{"compound": "HgZn3Se4", "space_group": "P-4m2", "method": "BLYP", "directional harmonic mean hole mass ⟨1/mh*⟩⁻¹ [m₀]": 0.120, "shear modulus (VRH average) [GPa]": 19.08, "VRH Young's modulus [GPa]": 51.30, "elastic modulus C11 [GPa]": 83.72, "elastic modulus C12 [GPa]": 28.58}
{"compound": "KNaZn3O4", "space_group": "Cm", "method": "HSE06", "calculated band-gap energy [eV]": 2.83}
{"compound": "Co5NiTe8", "space_group": "F-43m", "method": "LDA", "near-Fermi-level density of states (DOS, window half-width ≈ 0.4 eV) [states/eV per atom]": 0.697}
{"compound": "L12 Pt3Ga", "space_group": "Pm-3m", "method": "LDA", "calculated band-gap energy [eV]": 0.00}
{"compound": "LuPt2Ni", "space_group": "P4/mmm", "method": "r2SCAN", "elastic modulus C12 [GPa]": 131.2, "elastic modulus C13 [GPa]": 147.6, "elastic modulus C33 [GPa]": 276.6, "elastic modulus C44 [GPa]": 98.80, "maximum local spin moment [μB]": 0.512, "Poisson's ratio (Voigt–Reuss–Hill average)": 0.301}
{"compound": "Ni2AgS4", "space_group": "P2/m", "system": "at 9 GPa", "method": "r2SCAN", "near-Fermi-level density of states (DOS, window half-width ≈ 0.4 eV) [states/eV per atom]": 0.361}
{"compound": "ScGe2BiTe5", "space_group": "P3m1", "method": "MN12-SX", "calculated band-gap energy [eV]": 1.19}
{"compound": "Y5Mo2O12", "space_group": "C2/m", "system": "+1.5% uniaxial strain along [100]", "method": "PBEsol+DMFT", "max. long-lived d moment (PM state) [μB]": 0.336, "largest unscreened (instantaneous) d-shell local moment [μB]": 1.571}
{"compound": "FeRu4CoAl6", "space_group": "Amm2", "method": "PBEsol+DMFT", "remark": "not the ground state", "max. long-lived d moment (PM state) [μB]": 1.589, "largest unscreened (instantaneous) d-shell local moment [μB]": 2.116, "mass enhancement m*/m": 2.273}
{"compound": "B2Al3AsSb4", "space_group": "Cm", "method": "TPSSh", "calculated lowest direct band-gap energy E_dir [eV]": 0.401}
{"compound": "CdHg3Te4", "space_group": "Pmn21", "system": "-2.25% biaxial strain in the (001) plane, other dimensions held", "method": "r2SCAN", "remark": "doubtful: the gap is so narrow that the bands may be crossed or inverted", "calculated lowest direct band-gap energy E_dir [eV]": 0.021}
{"compound": "AuSn2Bi", "space_group": "P21/m", "method": "PBEsol", "mass density [g/cc]": 10.72, "average nearest-neighbor distance [Å]": 2.962, "lattice constant a [Å]": 4.178, "unit cell dimension b [Å]": 8.524, "c [Å]": 5.908, "angle β between the conventional lattice vectors a and c [°]": 108.7}
{"compound": "Ta3WGe3", "space_group": "R3m", "method": "TASK", "calculated band-gap energy [eV]": 0.00}
{"compound": "Mg2Hg3ZnS6", "space_group": "P3m1", "method": "PBEsol", "calculated band-gap energy [eV]": 0.47}
{"compound": "Hf3Zr2VN6", "space_group": "P3m1", "system": "+2% biaxial strain in the (0001) plane", "method": "HISS", "calculated band-gap energy [eV]": 0.00}
{"compound": "MoCo", "space_group": "R-3m", "method": "PBEsol", "remark": "not the ground state", "total magnetic moment per atom [μB/atom]": 0.14}